Computed values

hexagonal GaTe [P63/mmc], -1.2% uniaxial strain along [1-100] by HSE06+D3 -> frequency of the lowest Γ-point optical mode (negative values denote imaginary frequencies) 13.33 cm^-1
Co1 Fe1 Ga1 V1 [F-43m, No. 216] by N12 -> frequency of the lowest Γ-point optical mode (negative values denote imaginary frequencies) 216.4 cm^-1